Relaxed structures from a DFT study of N on O's site near the interface of amorphous SiO2 on amorphous InGaZnO4

They can include metastable forms and reference structures, such as a clean host or a free molecule. Learned potentials proposed many of the starting structures, and made any amorphous part.

A periodic cell (Ga20In20NO149Si35Zn20, charge +4, net moment 1 μB), relaxed in r2SCAN:
245
Lattice="11 0 0 0 11 0 0 0 26.3236" pbc="T T T"
O 4.731 10.294 0.03
Si 9.295 10.137 0.13
O 7.634 10.111 0.204
O 6.695 1.901 0.477
Zn 0.4 5.75 0.505
O 1.557 7.455 0.518
O 9.898 0.569 0.64
Zn 8.736 2.153 0.63
O 4.584 3.686 0.641
O 1.955 10.332 0.663
Ga 6.195 0.182 0.782
O 2.066 2.402 0.764
In 5.34 5.796 0.848
O 9.467 6.031 0.914
O 9.937 9.024 1.138
O 6.458 7.671 1.258
In 0.876 0.821 1.573
Ga 0.774 8.679 1.749
In 8.562 7.519 1.882
Zn 2.885 3.753 2.036
O 0.969 4.682 2.074
O 9.009 3.171 2.22
Zn 5.287 8.858 2.473
O 6.053 10.701 2.546
O 3.296 8.679 2.573
O 4.395 5.479 2.653
Ga 10.673 3.557 2.85
O 10.972 7.46 2.986
O 0.832 10.122 3.033
O 5.922 2.766 3.212
O 0.445 1.924 3.258
Zn 7.837 2.442 3.529
O 3.263 0.626 3.63
Zn 3.79 7.102 3.627
O 8.231 8.503 3.648
Ga 5.577 4.506 3.73
Zn 0.762 5.857 3.734
Ga 2.568 9.902 3.747
O 7.101 5.558 3.85
Zn 7.513 10.227 3.906
O 2.828 3.564 4.009
In 5.224 1.043 4.11
O 8.597 0.771 4.241
O 5.307 8.157 4.358
O 10.418 4.467 4.466
O 2.398 6.302 4.66
In 10.679 0.612 4.75
In 10.057 8.156 4.753
Ga 2.635 1.998 4.896
Zn 6.926 7.334 4.931
In 8.459 4.883 5.314
O 2.678 9.079 5.421
O 6.272 10.787 5.379
O 7.362 3.032 5.505
O 4.889 4.654 5.465
Ga 3.036 4.817 5.584
O 1.553 0.853 5.743
O 8.638 6.933 5.808
O 10.58 9.816 5.799
O 4.263 1.985 5.972
O 0.263 6.94 6.014
Zn 5.029 9.288 6.024
Zn 10.835 3.597 6.311
Ga 2.048 7.449 6.268
In 7.944 1.117 6.445
O 10.034 1.821 6.36
Ga 5.769 3.352 6.514
O 1.83 3.704 6.507
O 6.116 7.906 7.046
O 3.247 6.185 7.118
In 1.932 10.332 7.078
O 9.426 4.718 7.186
Ga 10.007 6.546 7.393
O 6.107 1.792 7.62
O 4.074 10.231 7.569
O 8.121 10.395 7.639
O 6.406 4.723 7.652
Zn 5.146 6.314 7.735
Zn 10 9.724 7.677
Ga 4.429 1.042 7.771
O 1.746 8.425 7.907
Ga 7.475 8.671 8.032
Ga 2.003 3.299 8.288
O 9.217 8.006 8.272
Zn 10.309 1.507 8.364
O 8.443 2.13 8.459
O 0.402 10.854 8.45
O 2.926 1.772 8.636
Ga 7.744 3.927 8.706
O 0.337 6.011 8.653
O 0.299 3.106 8.924
In 2.166 6.853 9.213
Ga 6.852 1.37 9.427
O 2.616 4.639 9.527
Ga 10.608 4.658 9.646
O 4.217 7.326 9.64
O 5.081 0.585 9.689
O 8.809 5.066 9.73
O 6.791 8.925 9.746
In 4.694 9.487 9.755
N 3.959 4.25 9.973
Zn 0.955 9.706 10.046
O 6.679 3.14 10.053
O 2.813 10.209 10.721
In 3.247 1.254 10.77
O 7.646 0.607 10.943
O 10.335 10.405 10.872
O 3.743 3.438 10.972
O 1.441 7.98 10.961
In 8.378 9.6 10.989
Ga 8.162 5.913 11.247
O 0.289 5.033 11.336
O 6.367 6.014 11.258
O 9.739 2.55 11.422
Ga 4.851 6.928 11.361
Zn 1.818 3.874 11.607
O 9.09 7.434 11.675
Ga 10.624 1.007 11.764
O 1.341 1.859 11.802
In 7.712 2.616 11.771
O 4.755 8.704 11.969
In 0.203 6.998 12.351
O 8.152 4.567 12.537
Zn 10.137 4.031 12.697
In 2.686 9.081 12.716
O 4.258 5.83 12.776
O 3.641 1.329 12.869
O 5.956 2.821 12.918
Zn 6.013 4.829 12.864
O 7.653 9.465 12.993
O 9.93 0.242 13.389
O 5.982 0.233 13.452
O 2.268 4.259 13.479
O 2.101 7.036 13.463
Ga 5.777 9.295 13.479
Si 5.075 1.58 13.569
Zn 8.636 7.931 13.634
Zn 7.953 0.264 13.731
O 10.506 8.571 13.66
O 1.381 10.452 13.677
Si 2.982 5.694 13.826
O 10.335 5.682 13.78
In 1.893 2.066 13.965
O 10.802 2.781 14.124
Si 10.861 10.077 14.115
O 6.371 7.677 14.274
O 4.09 9.452 14.427
O 8.15 2.09 14.508
O 6.368 5.119 14.881
O 4.846 2.087 15.065
Si 9.59 2.615 15.162
Si 9.729 5.579 15.253
O 8.489 6.681 15.284
In 6.529 3.172 15.441
O 3.484 5.67 15.387
Si 6.814 6.606 15.373
O 9.075 4.115 15.638
O 10.409 10.184 15.682
O 2.023 2.086 15.951
Si 4.104 9.811 16.027
O 10.888 5.873 16.29
O 5.499 10.622 16.271
O 9.927 1.672 16.414
O 2.817 10.635 16.508
O 7.99 10.942 16.55
Si 9.613 0.106 16.739
Si 3.525 5.162 16.935
O 6.418 6.949 16.884
O 4.245 8.489 16.919
O 4.595 3.896 17.028
Si 2.448 1.101 17.128
Si 6.569 0.266 17.267
O 6.337 1.946 17.338
O 2.03 4.814 17.454
Si 0.573 5.51 17.694
Si 5.157 7.48 17.776
O 3.772 1.565 17.987
Si 4.935 2.641 18.009
O 4.182 6.208 17.987
O 1.294 1.02 18.247
O 10.018 10.756 18.245
O 0.728 6.963 18.367
O 10.59 4.551 18.552
O 6.445 10.735 18.771
Si 10.972 0.753 19.119
O 5.803 8.177 19.097
O 10.06 2.076 19.36
O 5.38 3.152 19.461
O 2.695 8.1 19.692
Si 10.32 3.592 19.831
Si 1.247 7.387 19.815
Si 5.895 9.638 19.842
O 4.39 9.975 20.329
O 3.103 4.003 20.39
O 0.369 0.086 20.519
O 0.248 8.438 20.529
O 0.636 3.528 20.747
Si 4.67 3.886 20.717
O 1.384 6.051 20.705
O 9.088 4.159 20.754
O 5.214 5.399 20.912
Si 3.395 8.863 20.94
Si 1.785 4.559 21.132
O 6.779 9.722 21.186
Si 0.683 9.762 21.37
O 4.131 7.725 21.844
O 2.249 9.63 21.774
O 4.899 3.035 22.067
Si 5.032 6.425 22.148
Si 8.79 3.991 22.335
O 6.524 6.928 22.467
O 7.466 3.123 22.599
O 1.984 4.6 22.726
O 10.878 9.832 22.749
Si 6.788 10.381 22.689
O 6.087 0.84 22.752
Si 6.061 2.422 23.004
O 10.109 3.368 23.029
O 8.93 8.064 22.974
O 8.363 10.646 23.008
O 8.562 5.423 23.178
Si 7.861 6.922 23.319
O 4.388 5.578 23.41
Si 9.463 9.546 23.406
O 6.132 9.405 23.782
Si 2.933 5.035 23.931
O 5.706 2.769 24.561
Si 10.546 3.37 24.586
O 2.301 6.316 24.722
O 0.728 2.297 24.849
O 2.961 3.704 24.881
O 7.52 6.976 24.928
O 2.861 9.052 25.018
O 9.723 9.646 24.997
O 2.99 0.916 25.136
O 10.856 4.871 25.157
O 9.119 3.078 25.357
Si 2.245 2.356 25.452
In 8.653 5.199 25.564
In 6.1 8.521 25.576
Si 2.737 7.556 25.666
Si 3.126 10.445 25.852
Si 5.868 3.174 26.115
O 4.306 7.253 26.094
O 6.793 4.542 26.274

A periodic cell (Ga20In20NO149Si35Zn20, charge +5), relaxed in r2SCAN:
245
Lattice="11 0 0 0 11 0 0 0 26.3236" pbc="T T T"
O 4.732 10.267 0.042
Si 9.306 10.121 0.127
O 7.646 10.086 0.207
O 6.703 1.881 0.485
Zn 0.41 5.734 0.497
O 1.564 7.432 0.513
O 9.904 0.553 0.646
Zn 8.742 2.137 0.618
O 4.595 3.663 0.649
O 1.956 10.3 0.675
Ga 6.205 0.158 0.77
O 2.068 2.384 0.768
In 5.341 5.774 0.831
O 9.475 6.004 0.921
O 9.95 9.01 1.14
O 6.458 7.649 1.252
In 0.876 0.805 1.563
Ga 0.791 8.669 1.732
In 8.56 7.511 1.846
Zn 2.897 3.745 2.021
O 0.984 4.663 2.077
O 9.029 3.133 2.225
Zn 5.287 8.833 2.449
O 6.066 10.674 2.539
O 4.391 5.447 2.643
O 3.302 8.637 2.561
Ga 10.692 3.532 2.843
O 0.017 7.452 2.987
O 0.839 10.11 3.044
O 5.93 2.739 3.223
O 0.475 1.904 3.267
Zn 7.852 2.404 3.52
O 3.281 0.576 3.634
Zn 3.806 7.069 3.622
O 8.257 8.476 3.638
Ga 5.579 4.484 3.715
Zn 0.784 5.842 3.722
Ga 2.577 9.852 3.734
O 7.101 5.531 3.842
Zn 7.52 10.194 3.891
O 2.822 3.53 4.019
In 5.243 1.003 4.092
O 8.613 0.729 4.247
O 5.321 8.133 4.346
O 10.422 4.445 4.46
In 10.699 0.575 4.737
O 2.425 6.263 4.674
In 10.082 8.136 4.738
Ga 2.644 1.939 4.853
Zn 6.955 7.322 4.884
In 8.459 4.855 5.291
O 2.712 9.029 5.412
O 6.277 10.757 5.377
O 7.379 2.991 5.499
O 4.892 4.636 5.46
Ga 3.034 4.755 5.574
O 1.561 0.859 5.77
O 8.651 6.901 5.795
O 10.646 9.78 5.811
O 4.256 1.972 5.983
O 0.271 6.89 5.992
Zn 5.024 9.27 6.013
Zn 10.826 3.565 6.26
Ga 2.059 7.386 6.265
In 7.96 1.075 6.432
O 10.055 1.788 6.354
Ga 5.771 3.294 6.477
O 1.798 3.726 6.553
O 6.116 7.898 7.043
In 1.901 10.271 7.028
O 9.412 4.677 7.192
O 3.248 6.118 7.166
Ga 10.013 6.517 7.366
Zn 5.18 6.252 7.545
O 6.111 1.738 7.613
O 6.406 4.673 7.606
O 4.041 10.23 7.582
O 8.148 10.354 7.62
Zn 10.016 9.688 7.68
Ga 4.412 1.034 7.775
O 1.725 8.383 7.868
Ga 7.485 8.644 8.037
Ga 1.95 3.292 8.304
O 9.229 7.965 8.266
Zn 10.319 1.486 8.352
O 8.462 2.108 8.432
O 0.423 10.839 8.452
Ga 7.794 3.924 8.63
O 0.382 5.946 8.608
O 3 1.885 8.723
O 0.298 3.086 9.024
In 2.132 6.892 9.243
Ga 6.85 1.379 9.403
Ga 10.558 4.676 9.632
O 5.051 0.591 9.715
O 8.777 5.114 9.69
O 4.134 7.377 9.721
O 6.783 8.934 9.741
In 4.681 9.486 9.743
O 2.61 4.553 9.797
O 6.713 3.162 9.987
N 3.997 4.419 10.076
Zn 0.905 9.724 10.07
O 2.777 10.174 10.743
In 3.197 1.188 10.782
O 4.202 3.508 10.788
O 7.628 0.641 10.929
O 10.287 10.45 10.859
O 1.36 7.998 10.95
In 8.334 9.634 11.017
O 6.34 6.039 11.23
Ga 8.134 5.966 11.207
O 0.184 5.095 11.329
O 9.722 2.6 11.443
Ga 4.857 6.994 11.397
Zn 1.587 3.829 11.609
In 7.683 2.656 11.741
O 9.043 7.484 11.686
Ga 10.568 1.036 11.761
O 1.326 1.867 11.766
O 4.765 8.761 11.998
In 0.158 7.038 12.363
O 8.123 4.62 12.508
Zn 10.057 4.084 12.738
In 2.679 9.086 12.744
O 3.635 1.414 12.827
O 4.273 5.841 12.77
O 5.936 2.877 12.878
Zn 6.064 4.901 12.91
O 7.649 9.531 13.037
O 5.963 0.287 13.445
O 9.919 0.287 13.398
O 2.295 4.24 13.363
O 2.096 7.029 13.427
Si 5.072 1.641 13.547
Ga 5.773 9.345 13.51
Zn 8.615 7.975 13.658
O 10.497 8.617 13.659
O 1.375 10.501 13.668
Zn 7.935 0.316 13.804
Si 2.977 5.683 13.786
O 10.321 5.724 13.801
In 1.88 2.063 13.976
O 10.793 2.819 14.126
Si 10.853 10.122 14.118
O 6.384 7.699 14.268
O 4.077 9.474 14.439
O 8.13 2.153 14.527
O 6.383 5.154 14.909
O 4.822 2.145 15.037
Si 9.583 2.659 15.177
Si 9.735 5.626 15.287
O 8.496 6.728 15.318
O 3.446 5.615 15.352
Si 6.822 6.647 15.395
In 6.498 3.208 15.497
O 9.086 4.159 15.658
O 10.411 10.221 15.684
O 2.018 2.123 15.955
Si 4.089 9.842 16.041
O 10.911 5.912 16.303
O 5.49 10.651 16.258
O 9.918 1.701 16.416
O 2.8 10.672 16.501
O 7.982 10.969 16.526
Si 9.606 0.135 16.744
Si 3.512 5.154 16.919
O 6.406 7.001 16.892
O 4.226 8.526 16.938
O 4.606 3.905 17.032
Si 2.429 1.131 17.136
Si 6.563 0.274 17.267
O 6.323 1.953 17.346
O 2.027 4.8 17.453
Si 0.582 5.518 17.709
Si 5.134 7.503 17.786
O 4.164 6.222 17.948
O 3.754 1.588 17.996
Si 4.926 2.652 18.032
O 1.267 1.044 18.24
O 9.996 10.777 18.248
O 0.763 6.962 18.387
O 10.581 4.564 18.549
O 6.444 10.725 18.762
Si 10.954 0.768 19.128
O 5.781 8.178 19.114
O 10.042 2.09 19.364
O 5.385 3.163 19.474
O 2.719 8.1 19.718
Si 10.313 3.606 19.831
Si 1.27 7.389 19.839
Si 5.897 9.641 19.853
O 3.103 3.998 20.387
O 4.401 9.991 20.353
O 0.368 0.094 20.516
O 0.265 8.445 20.535
O 0.634 3.535 20.737
Si 4.668 3.897 20.729
O 1.4 6.056 20.734
O 9.086 4.176 20.759
O 5.198 5.415 20.915
Si 3.406 8.877 20.966
Si 1.788 4.553 21.137
O 6.798 9.722 21.185
Si 0.689 9.773 21.373
O 2.254 9.65 21.784
O 4.139 7.744 21.879
O 4.901 3.046 22.077
Si 5.031 6.431 22.162
Si 8.795 3.99 22.338
O 6.528 6.92 22.481
O 7.469 3.126 22.603
O 6.091 0.841 22.734
O 1.992 4.566 22.73
O 10.878 9.843 22.747
Si 6.792 10.382 22.689
Si 6.066 2.42 23.002
O 10.115 3.36 23.025
O 8.934 8.063 22.975
O 8.362 10.646 23.028
O 8.573 5.419 23.192
Si 7.871 6.918 23.324
O 4.391 5.572 23.418
Si 9.468 9.545 23.407
O 6.122 9.412 23.781
Si 2.938 5.014 23.932
O 5.712 2.747 24.565
Si 10.554 3.352 24.58
O 2.299 6.294 24.719
O 0.734 2.279 24.849
O 2.971 3.687 24.891
O 7.532 6.971 24.936
O 2.862 9.034 25.018
O 9.74 9.633 24.999
O 2.992 0.893 25.149
O 10.863 4.851 25.159
O 9.125 3.061 25.351
Si 2.25 2.338 25.452
In 8.662 5.184 25.557
In 6.096 8.502 25.558
Si 2.739 7.534 25.657
Si 3.127 10.421 25.856
Si 5.878 3.153 26.116
O 4.31 7.234 26.086
O 6.803 4.522 26.276

A periodic cell (Ga20In20NO149Si35Zn20, charge +3), relaxed in r2SCAN:
245
Lattice="11 0 0 0 11 0 0 0 26.3236" pbc="T T T"
O 4.706 10.362 0.021
Si 9.261 10.189 0.107
O 7.602 10.181 0.171
Zn 0.406 5.824 0.448
O 6.666 1.969 0.491
O 1.543 7.537 0.51
O 9.864 0.632 0.583
Zn 8.71 2.211 0.628
O 4.551 3.768 0.639
O 1.921 10.394 0.629
O 2.062 2.45 0.738
Ga 6.164 0.246 0.779
In 5.329 5.868 0.869
O 9.482 6.127 0.871
O 9.9 9.1 1.138
O 6.453 7.737 1.262
In 0.834 0.894 1.525
Ga 0.739 8.767 1.736
In 8.564 7.555 1.908
Zn 2.87 3.8 2.03
O 0.981 4.776 2.014
O 8.996 3.344 2.133
Zn 5.295 8.947 2.509
O 6.058 10.781 2.543
O 3.296 8.797 2.586
O 4.4 5.604 2.673
Ga 10.663 3.67 2.791
O 10.928 7.563 2.985
O 0.793 10.232 2.993
O 0.419 2.034 3.173
O 5.891 2.89 3.19
Zn 7.811 2.638 3.46
O 3.292 0.717 3.645
Zn 3.747 7.213 3.638
O 8.185 8.588 3.622
Ga 5.582 4.626 3.747
Zn 0.761 5.957 3.672
Ga 2.53 10.027 3.739
O 7.131 5.654 3.823
Zn 7.637 10.38 3.821
O 2.819 3.667 3.989
O 8.611 0.986 4.084
In 5.26 1.141 4.125
O 10.443 4.577 4.41
O 5.281 8.252 4.387
O 2.349 6.404 4.646
In 10.654 0.756 4.694
In 10.025 8.287 4.758
Ga 2.664 2.109 4.917
Zn 6.924 7.417 4.917
In 8.5 4.974 5.321
O 6.434 10.912 5.34
O 2.339 9.196 5.369
O 7.353 3.175 5.477
O 4.896 4.809 5.475
Ga 3.033 4.94 5.567
O 1.513 0.953 5.678
O 10.048 10.058 5.746
O 8.623 7.023 5.793
O 4.317 2.117 5.908
Zn 5.19 9.421 5.994
O 0.231 7.151 6.053
O 10.015 1.974 6.296
Zn 10.914 3.72 6.286
Ga 2.013 7.594 6.281
In 7.964 1.234 6.399
Ga 5.747 3.445 6.503
O 1.904 3.75 6.493
O 9.557 4.857 7.129
O 3.207 6.323 7.072
O 6.147 7.999 7.052
In 1.981 10.502 7.097
O 4.068 10.395 7.204
Ga 9.989 6.686 7.394
O 6.159 1.886 7.566
O 6.335 4.756 7.74
Zn 5.121 6.426 7.737
Zn 9.917 9.917 7.705
Ga 4.549 1.045 7.786
O 7.907 10.63 7.939
O 1.77 8.58 7.983
Ga 7.435 8.773 8.111
O 9.2 8.182 8.228
Zn 10.348 1.647 8.303
Ga 2.116 3.334 8.292
O 0.377 10.974 8.39
O 8.485 2.188 8.453
O 2.989 1.752 8.573
O 0.25 6.184 8.73
Ga 7.546 3.822 8.831
O 0.373 3.192 8.861
In 2.158 6.904 9.184
Ga 7.049 1.065 9.329
O 2.639 4.736 9.434
O 5.191 0.381 9.562
Ga 10.578 4.701 9.562
O 4.26 7.218 9.587
O 8.743 4.967 9.707
O 6.868 8.772 9.857
N 3.947 4.343 10.048
Zn 1.055 9.671 9.98
O 6.595 2.848 10.076
In 4.821 9.315 10.101
In 3.337 1.234 10.729
O 2.868 10.195 10.651
O 10.419 10.273 10.84
O 7.729 0.441 10.973
O 3.565 3.385 11.007
Ga 4.617 5.976 10.975
O 1.505 7.927 11.01
In 8.484 9.435 11.053
Ga 8.149 5.808 11.249
O 0.245 4.945 11.3
O 6.363 5.942 11.327
O 9.713 2.413 11.431
Zn 1.743 3.77 11.632
Ga 10.642 0.886 11.743
O 9.11 7.306 11.69
O 1.341 1.738 11.811
In 7.674 2.465 11.776
O 4.717 8.643 12.074
In 0.235 6.889 12.347
O 8.141 4.443 12.53
Zn 10.119 3.908 12.668
O 4.266 5.617 12.829
In 2.736 8.925 12.75
O 3.675 1.24 12.864
O 5.99 2.744 13.022
Zn 6.111 4.833 13.014
O 7.67 9.34 13.025
O 9.957 0.1 13.369
O 6.006 0.133 13.483
O 2.188 4.14 13.539
O 2.106 6.885 13.486
Ga 5.781 9.152 13.502
Si 5.088 1.471 13.607
Zn 7.975 0.149 13.706
Zn 8.639 7.803 13.675
O 10.512 8.439 13.678
O 1.414 10.296 13.702
O 10.306 5.57 13.755
In 1.905 1.95 13.948
Si 2.975 5.539 13.854
O 10.807 2.66 14.107
Si 10.886 9.946 14.116
O 6.459 7.58 14.375
O 8.179 1.96 14.544
O 4.125 9.333 14.519
O 6.431 5.029 15.008
O 4.844 1.957 15.112
Si 9.62 2.504 15.166
Si 9.78 5.457 15.255
In 6.546 3.039 15.429
O 3.49 5.559 15.419
O 8.563 6.573 15.384
Si 6.894 6.519 15.482
O 9.124 4.002 15.656
O 10.418 10.073 15.686
O 2.044 1.967 15.943
Si 4.138 9.72 16.093
O 10.996 5.731 16.236
O 5.522 10.55 16.334
O 9.98 1.569 16.421
O 2.842 10.531 16.586
O 8.021 10.86 16.596
Si 9.646 0.01 16.744
Si 3.559 5.081 16.969
O 6.494 6.883 16.989
O 4.296 8.416 17.013
Si 2.475 1.019 17.144
O 4.615 3.812 17.052
Si 6.603 0.193 17.305
O 6.368 1.872 17.382
O 2.073 4.752 17.535
Si 0.607 5.447 17.686
Si 5.207 7.397 17.848
O 3.793 1.492 18.012
Si 4.958 2.564 18.032
O 4.235 6.118 18.024
O 1.321 0.986 18.274
O 0.708 6.929 18.318
O 10.062 10.689 18.257
O 10.594 4.522 18.549
O 6.488 10.662 18.811
Si 10.985 0.723 19.117
O 5.825 8.099 19.187
O 10.068 2.046 19.35
O 5.369 3.092 19.493
O 2.667 8.086 19.648
Si 10.316 3.563 19.825
Si 1.218 7.375 19.765
Si 5.901 9.588 19.875
O 4.383 9.942 20.312
O 3.091 4 20.409
O 0.357 0.08 20.538
O 0.225 8.429 20.486
Si 4.657 3.858 20.727
O 9.071 4.133 20.733
O 1.354 6.042 20.66
O 0.624 3.517 20.758
O 5.228 5.362 20.918
Si 3.372 8.834 20.901
Si 1.765 4.565 21.125
O 6.758 9.719 21.229
Si 0.665 9.735 21.355
O 2.232 9.594 21.75
O 4.095 7.689 21.802
O 4.863 3.023 22.091
Si 5.02 6.413 22.129
Si 8.764 4.003 22.316
O 6.498 6.951 22.447
O 7.437 3.139 22.589
O 1.952 4.663 22.719
O 10.869 9.794 22.74
Si 6.779 10.398 22.716
O 6.08 0.856 22.799
Si 6.04 2.442 23.027
O 10.084 3.386 23.013
O 8.901 8.075 22.962
O 8.36 10.664 23.01
O 8.534 5.44 23.143
Si 7.832 6.933 23.305
O 4.373 5.595 23.404
Si 9.448 9.548 23.401
O 6.122 9.417 23.8
Si 2.91 5.081 23.924
O 5.692 2.821 24.577
Si 10.519 3.412 24.569
O 2.292 6.363 24.729
O 0.702 2.342 24.839
O 2.941 3.744 24.86
O 7.492 6.989 24.911
O 2.853 9.105 25
O 9.702 9.654 24.992
O 2.969 0.964 25.1
O 10.832 4.917 25.124
O 9.09 3.127 25.338
Si 2.225 2.4 25.431
In 8.634 5.24 25.574
In 6.099 8.564 25.6
Si 2.728 7.616 25.663
Si 3.106 10.501 25.833
Si 5.841 3.242 26.13
O 4.293 7.31 26.093
O 6.772 4.602 26.289

A periodic cell (Ga20In20NO149Si35Zn20, charge +5), relaxed in r2SCAN:
245
Lattice="11 0 0 0 11 0 0 0 26.3236" pbc="T T T"
Si 9.31 10.18 0.128
O 4.702 10.289 0.055
O 7.648 10.116 0.235
O 6.687 1.919 0.522
Zn 0.378 5.796 0.504
O 1.549 7.467 0.508
Zn 8.736 2.196 0.649
O 9.889 0.616 0.658
O 4.573 3.703 0.666
O 1.924 10.332 0.709
Ga 6.189 0.184 0.762
O 2.051 2.428 0.798
In 5.293 5.805 0.854
O 9.447 6.086 0.912
O 9.966 9.069 1.133
O 6.374 7.709 1.248
In 0.849 0.862 1.592
In 8.494 7.612 1.758
Ga 0.835 8.737 1.75
Zn 2.854 3.78 2.069
O 0.959 4.732 2.086
O 9.005 3.294 2.204
Zn 5.175 8.898 2.459
O 5.993 10.719 2.534
O 3.168 8.716 2.643
O 4.308 5.53 2.66
Ga 10.668 3.617 2.872
O 0.039 7.534 3.007
O 0.755 10.202 3.088
O 5.833 2.815 3.225
O 0.42 1.984 3.271
Zn 7.75 2.555 3.42
O 8.167 8.515 3.566
O 3.215 0.649 3.72
Ga 5.481 4.554 3.742
Zn 0.785 5.913 3.713
Zn 3.709 7.136 3.67
O 7.026 5.585 3.802
Ga 2.469 9.953 3.835
Zn 7.552 10.285 3.772
O 8.543 0.895 4.089
In 5.186 1.059 4.093
O 2.801 3.591 4.052
O 5.24 8.204 4.374
O 10.46 4.504 4.523
In 10.619 0.683 4.729
In 10.006 8.23 4.683
O 2.345 6.349 4.758
Zn 6.9 7.366 4.829
Ga 2.596 2.042 4.987
In 8.471 4.922 5.179
O 6.325 10.813 5.328
O 7.346 3.104 5.474
O 4.845 4.718 5.494
O 2.491 9.138 5.502
Ga 2.992 4.848 5.63
O 8.604 6.952 5.745
O 9.945 9.984 5.718
O 1.466 0.873 5.779
O 4.271 2.014 5.999
Zn 5.073 9.331 6.021
O 0.193 7.168 6.079
In 7.888 1.097 6.245
O 9.895 1.848 6.394
Zn 10.833 3.598 6.437
Ga 1.992 7.519 6.376
Ga 5.76 3.397 6.489
O 1.867 3.684 6.568
O 9.305 4.768 7.15
O 6.083 7.977 7.109
O 3.188 6.231 7.199
In 1.991 10.434 7.19
Ga 9.917 6.648 7.363
O 4.104 10.284 7.492
O 6.188 1.833 7.582
Zn 9.941 9.823 7.646
O 6.378 4.76 7.654
Ga 4.502 1.075 7.788
Zn 5.121 6.368 7.812
O 7.896 10.626 7.898
O 1.783 8.51 8.09
Ga 7.403 8.737 8.117
O 9.146 8.144 8.219
Zn 10.242 1.561 8.406
Ga 2.067 3.373 8.402
Ga 7.929 4.067 8.414
O 0.329 10.906 8.413
O 0.225 6.144 8.63
O 2.974 1.779 8.684
O 8.415 2.285 8.738
O 0.236 3.204 8.719
Ga 7.092 0.906 9.151
In 2.19 6.727 9.249
O 5.203 0.5 9.597
Ga 10.653 4.723 9.619
O 2.443 4.636 9.679
O 8.814 5.051 9.706
O 4.289 7.256 9.655
In 4.716 9.419 9.788
O 6.82 8.883 9.856
O 6.389 3.328 10.016
Zn 1.004 9.537 9.95
N 5.202 3.82 10.098
O 2.857 10.142 10.669
In 3.297 1.163 10.771
O 4.42 3.153 10.779
O 7.71 0.513 10.853
O 10.441 10.29 10.862
O 1.521 7.889 11.01
In 8.482 9.498 11.075
Ga 8.227 5.865 11.249
O 0.224 5.013 11.347
O 6.441 5.998 11.34
O 9.815 2.424 11.386
Zn 1.94 3.986 11.438
Ga 4.909 6.883 11.392
In 7.779 2.47 11.615
Ga 10.744 0.911 11.735
O 1.438 1.873 11.716
O 9.128 7.393 11.7
O 4.787 8.658 11.991
O 8.196 4.411 12.417
In 0.244 6.933 12.388
Zn 10.171 3.937 12.664
In 2.717 8.996 12.723
O 3.722 1.319 12.841
O 6.07 2.754 12.802
O 4.338 5.756 12.784
Zn 6.143 4.775 12.933
O 7.717 9.427 13.055
O 2.341 4.203 13.329
O 6.044 0.194 13.434
O 9.985 0.186 13.352
Si 5.175 1.568 13.522
O 2.154 6.956 13.484
Ga 5.819 9.258 13.502
O 1.426 10.403 13.629
Zn 8.688 7.88 13.696
O 10.559 8.516 13.674
Zn 8.009 0.211 13.832
Si 3.045 5.619 13.804
O 10.289 5.626 13.769
In 1.965 2.092 13.906
O 10.854 2.748 14.112
Si 10.913 10.033 14.1
O 6.421 7.635 14.301
O 4.128 9.41 14.427
O 8.206 2.041 14.524
O 6.449 5.076 14.906
O 4.953 2.133 14.996
Si 9.648 2.57 15.158
Si 9.761 5.526 15.271
O 8.536 6.646 15.348
O 3.501 5.531 15.369
Si 6.86 6.574 15.412
In 6.634 3.139 15.525
O 9.104 4.059 15.652
O 10.443 10.149 15.662
O 2.112 2.069 15.894
Si 4.136 9.788 16.025
O 5.528 10.618 16.247
O 10.961 5.79 16.264
O 9.991 1.628 16.407
O 2.84 10.608 16.488
O 8.027 10.915 16.533
Si 9.657 0.067 16.732
Si 3.55 5.093 16.941
O 6.44 6.904 16.914
O 4.293 8.476 16.927
Si 2.479 1.084 17.094
O 4.647 3.854 17.056
Si 6.602 0.222 17.265
O 6.374 1.905 17.366
O 2.061 4.746 17.475
Si 0.607 5.455 17.698
Si 5.17 7.445 17.792
O 3.8 1.523 17.973
Si 4.963 2.596 18.041
O 4.183 6.179 17.964
O 1.301 1.031 18.19
O 10.055 10.721 18.237
O 0.749 6.918 18.352
O 10.6 4.518 18.55
O 6.469 10.669 18.755
Si 0.005 0.739 19.096
O 5.807 8.128 19.124
O 10.074 2.047 19.352
O 5.388 3.1 19.499
O 2.7 8.066 19.684
Si 10.326 3.562 19.834
Si 1.248 7.359 19.806
Si 5.898 9.601 19.847
O 4.389 9.948 20.313
O 3.111 3.998 20.389
O 0.432 0.072 20.485
O 0.25 8.422 20.505
O 0.644 3.499 20.748
Si 4.673 3.867 20.736
O 1.373 6.029 20.708
O 9.093 4.133 20.757
O 5.233 5.376 20.924
Si 3.396 8.835 20.93
Si 1.787 4.538 21.131
O 6.772 9.716 21.194
Si 0.692 9.743 21.349
O 4.135 7.705 21.839
O 2.251 9.592 21.774
O 4.882 3.039 22.103
Si 5.038 6.411 22.152
Si 8.788 3.995 22.34
O 6.521 6.935 22.483
O 7.456 3.14 22.618
O 1.989 4.572 22.725
O 10.866 9.841 22.714
Si 6.779 10.392 22.689
O 6.082 0.851 22.756
Si 6.057 2.43 23.026
O 10.107 3.378 23.041
O 8.927 8.079 23.005
O 8.352 10.658 23.007
O 8.564 5.434 23.182
Si 7.862 6.93 23.33
O 4.386 5.576 23.42
Si 9.463 9.57 23.401
O 6.11 9.429 23.788
Si 2.924 5.038 23.927
O 5.707 2.762 24.592
Si 10.532 3.383 24.599
O 2.271 6.334 24.682
O 0.711 2.313 24.884
O 2.947 3.726 24.911
O 7.507 6.986 24.941
O 2.825 9.075 25.029
O 9.741 9.714 24.99
O 2.962 0.929 25.185
O 10.837 4.882 25.179
O 9.096 3.091 25.358
Si 2.228 2.381 25.482
In 6.041 8.508 25.547
In 8.638 5.208 25.574
Si 2.703 7.561 25.638
Si 3.094 10.452 25.878
Si 5.86 3.189 26.139
O 4.269 7.251 26.071
O 6.778 4.561 26.303
